Calculated properties

## Lu4Ru7Ge6 (Im-3m, #229), Ru-99 Moessbauer spectrometry
r2SCAN results
mean IS (vs. metallic Ru): -0.32 mm/s

## EuF3 (Pnma, #62)
r2SCAN results
europium site moment: 5.91 μB

## CaYSe2 (P4/mmm)
r2SCAN results
atomic volume: 25 Å³/atom

## TlErIn2Br6 (R3)
r²SCAN+rVV10 shifted to the HSE06 gap results
remark: 4f levels left out
direct absorption onset at α = 1 μm⁻¹: 3.65 eV
calculated energy difference ΔE (absorption onset minus band gap): 0.09 eV
direct absorption onset at α = 10 μm⁻¹: 3.93 eV
direct-transition absorption coefficient α(589 nm): 0.00 per μm
maximum theoretical PV efficiency for a 0.5-micrometer-thick absorber (direct absorption only): 0.7 %

## CuC2S2O6F6 (P-1, #2)
r²SCAN+rVV10 results
mean-field transition temperature TMF: 32 K
Curie–Weiss temperature: -28 K
magnon band width: 17 meV
fastest spin-wave speed: 11 km s⁻¹
minimum spin-wave velocity: 0.35 km s⁻¹

## CuSi (Immm)
r2SCAN results
Drude plasma energy ħΩ_p: 6.49 eV
Fermi velocity vF (rms): 9.65 ×10⁵ m/s
bulk resistivity × electron mean free path: 12.0 ×10⁻¹⁶ Ω m²
lowest Drude plasma frequency: 6.28 eV
maximum plasma frequency: 6.60 eV
ρλ along the most favorable axis: 10.9 ×10⁻¹⁶ Ω m²

## Zn2SnS4 (P-42m)
r2SCAN results
splitting of the top two valence bands: 0.05 eV

## Rh2GaAl (Pmma)
r2SCAN results
aluminum 3p occupation number per atom: 2.0
band center ε_3p − EF of occupied Al states: -4.96 eV